First-principles data

[DFT-PBEsol] Al4GaN5 (Immm, orthorhombic): conduction-band effective mass = 0.52 m₀
[mBEEF] MgCd5S4TeSe (Cm, monoclinic): conduction-band effective mass = 0.18 m₀